First-principles data

Re4AlO12 (P21/c) was studied in DFT (r2SCAN), where its calculated band gap Eg equals 0.00 eV.